First-principles data

r²SCANh run on orthorhombic CZGeSe (Cu2ZnGeSe4) in Pmn21, no. 31, +0.8% biaxial strain in the (100) plane finished: calculated energy gap = 0.80 eV [experiment: unstrained Cu2ZnGeSe4 (phase not stated): band gap 1.57 eV (300 K, direct, average or recommended value)]
DFT-r2SCAN run on rhombohedral ordered Cd0.25Hg0.75S0.5Te0.5 in R3m, no. 160 finished: calculated energy gap = 0.00 eV
HSEsol run on Au4B4TeSSe6 in P1 finished: calculated energy gap = 1.29 eV
DFT-HSE06 run on tetragonal Ru4IrRhSi2 in P-4m2, no. 115 finished: calculated energy gap = 0.00 eV